DFT results

r²SCAN gives KSi$_{2}$O$_{4}$(OH) in C2/m (remark: without LO-TO splitting) a highest phonon wavenumber at q = 0 (without LO–TO splitting) of 1706 cm⁻¹. r²SCAN predicts that pyrochlore Y$_{2}$Hf$_{2}$O$_{7}$ (remark: without LO-TO splitting) has a highest phonon wavenumber at q = 0 (without LO–TO splitting) of 800 cm⁻¹. HSE06 gives ZnNi$_{9}$O$_{10}$ in P$\bar{1}$ (remark: without LO-TO splitting) a highest phonon wavenumber at q = 0 (without LO–TO splitting) of 555 cm⁻¹. r²SCAN gives AlTa$_{3}$O$_{9}$ in P$\bar{6}$c2 (remark: without LO-TO splitting) a highest phonon wavenumber at q = 0 (without LO–TO splitting) of 1008 cm⁻¹.